Calculated properties

[GGA-PBEsol] CdInAlO4 (cadmium indium aluminum oxide) (R3m, No. 160), nitrogen substituting for oxygen (site 4 of 4), 1 in every 16 substituted: net spin magnetisation per cell = 0.999 Bohr magnetons, highest spin moment of any atom = 0.441 Bohr magnetons
[GGA-PBEsol] dolomite-type BaB2TiO6, antimony substituting for titanium, 1 in every 4 substituted: net spin magnetisation per cell = 0.994 Bohr magnetons, highest spin moment of any atom = 0.161 Bohr magnetons
[vdW-DF] CrF2 (chromium(II) fluoride) (P2_1/c, No. 14), antimony substituting for chromium, -1.2% (100) epitaxial strain, dopant fraction 1/12 (remark: doubtful): net spin magnetisation per cell = 43 Bohr magnetons, highest spin moment of any atom = 3.761 Bohr magnetons
[mBJ] ordered Ge2.5Si0.5N4 (I-4, No. 82), neutral missing germanium atom (site 1 of 2), 28-atom supercell: net spin magnetisation per cell = 4 Bohr magnetons, highest spin moment of any atom = 0.598 Bohr magnetons